DFT results

crystal, symmetry, functional, result
HgZnSn2Bi4, I-4, DFT-r2SCAN, crystal density 7.600 g cm⁻³; average distance from each atom to its closest neighbor 2.810 Å; cell parameter a 6.636 Å; lattice constant c 13.29 Å; average distance from the Bi site to its 4 nearest neighbors 2.877 Å
Al4P3N, "R3m, rhombohedral", DFT-r2SCAN, crystal density 2.499 g cm⁻³; average distance from each atom to its closest neighbor 2.187 Å; cell parameter a 3.686 Å; lattice constant c 36.40 Å; average distance from the N site to its 4 nearest neighbors 2.112 Å